formula & symmetry & theory & remark & result \\
\hline
Li3Nb2VO6 & Cmcm & r²SCAN & - & crystal density 5.40 g/cc; energy above the convex hull of competing phases 12 meV atom⁻¹; cohesive energy per atom 5.86 eV per atom \\
rhombohedral scandium thallium boride (Sc$_3$TlB$_5$) & R$\bar{3}$m, No. 166 & r²SCAN & - & formation energy per atom -0.75 eV per atom \\
Sr2TiGeO6 & Fm-3m & HSE06 & - & net magnetization 0.00 μB per atom \\
rhombohedral Na$_4$Sn$_2$Si$_3$O$_{12}$(11$\bar{2}$6) & R$\bar{3}$c, No. 167 & r²SCAN & perhaps lowered by a distortion & surface energy σ 1.23 J m⁻² \\
triclinic Mg$_5$Cd$_3$Hf$_3$SnO$_{16}$ & P1, No. 1 & r2SCAN+rVV10 & - & shear modulus 56 GPa; Young's modulus E 148 GPa \\
triclinic BeSi$_4$O$_9$ & P$\bar{1}$, No. 2 & HSE06 & - & net magnetization 0.00 μB per atom \\
rhombohedral Hf$_8$N$_8$Te$_9$ & R$\bar{3}$m, No. 166 & r²SCAN & - & bulk modulus 75 GPa \\
BaFe2B2 & I4/mmm & r²SCAN & the magnetic order is undecided & net magnetization 0.00 μB per atom \\
rhombohedral Ba$_3$Sr$_3$Sc$_2$Ir$_2$O$_{12}$ & R32, No. 155 & r²SCAN & - & net magnetization 0.00 μB per atom \\
Rb5Ce2GdS8 & C2/m & r2SCAN+rVV10 & - & shear modulus 20 GPa; Young's modulus E 52 GPa \\
tetragonal intermetallic TaW$_6$Pt & P4/nmm, No. 129 & r²SCAN & with spin-orbit coupling & energy above the convex hull of competing phases 31 meV atom⁻¹ \\
tetragonal TiGeO$_4$ & I4$_1$md, No. 109 & HSE06 & - & formation energy per atom -2.40 eV per atom \\